Q: What does DD-RSH-CAM give for a N$_{\mathrm{O}}$ center in HZO (HfZrO$_{4}$) (P2$_{1}$) (ordered alloy, 2a site coordinated by 2 Zr, 1 Hf and 1 O at an average distance of 2.21 Å) (remark: this method missed its lab check on levels)?
A: The zero-phonon transition energy for electron capture by the q = 0 defect is 3.81 eV, the relaxation energy for electron capture in charge state 0 is 1.28 eV, the mean phonon energy of the q → q − 1 electron-capture transition with q = 0 is 55 meV, the lower limit on the Huang–Rhys factor for electron capture by a center of charge 0 is 23.1, the classical nonradiative multiphonon (NMP) barrier for electron capture in charge state 0 is 1.25 eV and the free-to-bound emission peak (radiative electron capture, initial q = 0) is 2.53 eV.

Task: estimate the HSE06 result for vanadium (V, which isn't a vacancy) on Si's site in 3C-SiC (F-43m) (remark: a lower state may be missing; this method missed its lab check on levels).
Answer: zero-phonon line (ZPL) for hole capture at q = 0 1.20 eV, Franck–Condon shift for hole capture at charge 0 0.34 eV, ⟨ħω⟩ (h⁺ capture, initial q = 0) 92 meV, lower bound on the Huang–Rhys factor S for hole capture in charge state 0 3.7, classical barrier ΔE$_{b}$ for non-radiative hole capture in the 0 charge state 0.55 eV and PL peak position for radiative hole capture by the 0 charge state 0.86 eV

Q: What does DD-RSH-CAM give for a Cr$_{\mathrm{i}}$ center in cubic boron nitride (remark: a lower state may be missing; this method missed its lab check on levels)?
A: The zero-phonon line (ZPL) for hole capture at q = 0 is 3.69 eV, the Franck–Condon shift for hole capture at charge 0 is 0.68 eV, the ⟨ħω⟩ (h⁺ capture, initial q = 0) is 135 meV, the lower bound on the Huang–Rhys factor S for hole capture in charge state 0 is 5.1, the classical barrier ΔE$_{b}$ for non-radiative hole capture in the 0 charge state is 3.30 eV and the PL peak position for radiative hole capture by the 0 charge state is 3.00 eV.

Q: What does HSE06 give for S on F's site in rutile MgF2 (P42/mnm) (remark: not checked against measurements)?
A: The zero-phonon line (ZPL) for hole capture at q = -1 is 5.64 eV, the Franck–Condon shift for hole capture at charge -1 is 2.04 eV, the ⟨ħω⟩ (h⁺ capture, initial q = -1) is 47 meV, the lower bound on the Huang–Rhys factor S for hole capture in charge state -1 is 43.7, the classical barrier ΔE$_{b}$ for non-radiative hole capture in the -1 charge state is 1.58 eV and the PL peak position for radiative hole capture by the -1 charge state is 3.59 eV.

Q: What does r²SCAN with HSE06 band edges give for an As$_{\mathrm{i}}$ center in zinc-blende cadmium sulphide (remark: a lower state may be missing; a charge may not be stable)?
A: The zero-phonon transition energy for electron capture by the q = +2 defect is 1.34 eV, the relaxation energy for electron capture in charge state +2 is 0.45 eV, the mean phonon energy of the q → q − 1 electron-capture transition with q = +2 is 30 meV, the lower limit on the Huang–Rhys factor for electron capture by a center of charge +2 is 15.0, the classical nonradiative multiphonon (NMP) barrier for electron capture in charge state +2 is 0.44 eV and the emission linewidth at 300 K for electron capture by the +2 charge state is 0.38 eV.

Q: What does r²SCAN with HSE06 band edges give for a Mn$_{\mathrm{Ge}}$ center in GeSi$_{3}$ (P$\bar{4}$m2) (atomically ordered alloy) (remark: this method missed its lab check on levels)?
A: The zero-phonon line (ZPL) for hole capture at q = -1 is 0.69 eV, the Franck–Condon shift for hole capture at charge -1 is 0.10 eV, the ⟨ħω⟩ (h⁺ capture, initial q = -1) is 28 meV, the lower bound on the Huang–Rhys factor S for hole capture in charge state -1 is 3.5, the classical barrier ΔE$_{b}$ for non-radiative hole capture in the -1 charge state is 0.91 eV and the free-to-bound emission linewidth at 300 K (hole capture in charge state -1) is 0.17 eV.

Q: What does HSE06 give for interstitial Ar in ZrO2 (Pca21) (remark: the carriers may be the host's own; a lower state may be missing; a charge may not be stable; this method missed its lab check on levels)?
A: The zero-phonon line (ZPL) for hole capture at q = -1 is 4.70 eV, the Franck–Condon shift for hole capture at charge -1 is 1.06 eV, the ⟨ħω⟩ (h⁺ capture, initial q = -1) is 62 meV, the lower bound on the Huang–Rhys factor S for hole capture in charge state -1 is 17.1, the classical barrier ΔE$_{b}$ for non-radiative hole capture in the -1 charge state is 3.12 eV and the PL peak position for radiative hole capture by the -1 charge state is 3.64 eV.

Task: estimate the DD-RSH-CAM result for a Na$_{\mathrm{Al}}$ center in magnesium aluminate spinel (Fd$\bar{3}$m) (remark: a charge may not be stable).
Answer: zero-phonon transition energy for electron capture by the q = -1 defect 5.99 eV, relaxation energy for electron capture in charge state -1 1.58 eV, mean phonon energy of the q → q − 1 electron-capture transition with q = -1 73 meV, lower limit on the Huang–Rhys factor for electron capture by a center of charge -1 21.5, classical nonradiative multiphonon (NMP) barrier for electron capture in charge state -1 3.09 eV and free-to-bound emission peak (radiative electron capture, initial q = -1) 4.42 eV